Formula; Symmetry; Functional; Calculated E_g (direct) [eV]
ZrMgN2; #166; PBE0@PBE; 3.975
monoclinic cesium bisulfate; -; PBE+D3(BJ); 5.723